Computed values

## Ta$_{2}$MoSi$_{2}$ in P4/mbm
PBEsol results
volume: 15.0 A^3/atom